At the r2SCAN+rVV10 level, tetragonal P42/nmc HfO$_2$ co-doped with Nb on 6.25% of cation sites and N on 3.12% of anion sites (stress-free, one quasi-random Hf30Nb2O62N2 cell) (remark: the cell is held, and may deform if free) shows a mean BEC of Nb of 5.72 e, a mean BEC of Hf of 5.30 e, a mean BEC of O of -2.65 e and a mean BEC of N of -3.06 e.
At the r2SCAN+rVV10 level, tetragonal (P42/nmc) HfO2 with Nb on 12.5% of the cation sites and N on 6.25% of the anion sites (stress-free, one quasi-random Hf28Nb4O60N4 cell) (remark: the tetragonal cell is distorted, and is tetragonal only on average) shows a mean BEC of Nb of 5.89 e, a mean BEC of Hf of 5.34 e, a mean BEC of O of -2.67 e and a mean BEC of N of -3.13 e.
According to r2SCAN+rVV10, cation–anion codoped Pca2₁ ZrO$_2$ (Nb on 3.12% of cation sites, N on 1.56% of anion sites) (stress-free, one quasi-random Zr31NbO63N cell) has a mean BEC of Nb of 6.07 e, a mean BEC of Zr of 5.39 e, a mean BEC of O of -2.70 e and a mean BEC of N of -3.26 e.